First-principles data

According to WC, a Pt4Cu5(0 0 1) slab [I4/mmm] (thickness t = 7.6 Å) has a work function of 5.1 eV.
According to DFT (r2SCAN), Ru(Fe) (next to 8 Fe) in D03 Fe3Al (1 in every 24 substituted) has a lattice parameter a of 5.808 angstrom, an average distance from the impurity site to the 8 nearest atoms of 2.561 angstrom and a volume change per atom of 1.128 %.
At the DFT (PBEsol) level, neutral Ni(Co) in CoNi2Cu5 [Pm] (32-atom cell, μi = μi(pure element)) shows an E_f of -0.3 eV.
According to DFT-LDA, ZrTa5Nb4 [P4/mmm] (remark: doubtful: it includes the strain energy of another functional's geometry) has an E_form of 0.1 eV per atom.
At the DFT (r2SCAN) level, Ti3Cu2O [P4_132] shows a volume per atom of 12 Å³/atom.
According to DFT (PBEsol), TiNbNi2Si4 [P4mm] has a D(E) averaged from about 0.4 eV below to about 0.4 eV above EF of 0.645 states/eV per atom.
At the hybrid DFT (HSE06) level, Li(Ge) in rutile GeO2 [P4_2/mnm] (1 in every 8 substituted) shows a calculated maximum bandgap in the neighbourhood of the Fermi energy of 2.370 eV, a calculated gap between the highest occupied and lowest unoccupied levels of 0.000 eV, a total magnetization of the cell of 3 μB and a max. atomic spin moment ms of 0.466 μB. In experiments on undoped GeO2 (rutile, P42/mnm), the band gap is 4.6 eV.
According to DFT (r2SCAN), Ir(Ru) (next to 4 Co, 4 Nb and 4 Ru) in TaNbRu3Co3 [P-4m2] (with 8.33% iridium) has a lattice parameter a of 3.767 angstrom, a length of lattice vector c of 7.451 angstrom, an average distance from the impurity site to the 12 nearest atoms of 2.683 angstrom and a volume change per atom of 0.103 %.
According to DFT (PBEsol), Se(I) (next to 2 In, 3 Rb and 1 Tl) in Rb2TlInI4 [P2/m] (1 in every 16 substituted) has a calculated maximum bandgap in the neighbourhood of the Fermi energy of 1.681 eV and a calculated gap between the highest occupied and lowest unoccupied levels of 0.117 eV.
At the hybrid DFT (HSE06) level, VHfNbC3 [P3m1] shows a D(E) averaged from about 0.2 eV below to about 0.2 eV above EF of 0.213 states/eV per atom.
According to PBEsol+SOC, a thortveitite-type Mn2As2O7(1 1 0) slab (thickness t = 5.2 Å) (remark: not the ground state; doubtful: it includes the strain energy of another functional's geometry) has a specific surface energy of 0.5 J/m2.
At the DFT (PBEsol) level, TiCu2 [P6/mmm] shows an elastic tensor component C13 of 82.87 GPa, an elastic tensor component C33 of 257.3 GPa, an elastic tensor component C44 of 43.55 GPa, a VRH Poisson's ratio of 0.314, a speed of sound (longitudinal, polycrystalline) of 5.633 km/s and a transverse sound velocity vt of the polycrystalline aggregate of 2.931 km/s.